DFT results

When Ta(i) in monoclinic HfO2 (net spin 1 μB at charge +2 and 0 μB at charge +1) is calculated with HISS (remark: the host also self-traps holes; such values missed their lab check), the vertical emission energy for recombination of a valence band hole with the defect in charge state +1 is 4.07 eV and the vertical optical ionization energy, hole to the valence band, initial charge state +2 is 5.66 eV.